DFT results

With AM05, we obtain for Ca4AgPd3Zn2 (space group C2) a cell volume per atom of 21.2 Å3/atom.
With DFT (LDA), we obtain for L12 PtNi3 (space group Pm-3m) (+2% biaxial strain in the (111) plane) a cell volume per atom of 11.6 Å3/atom.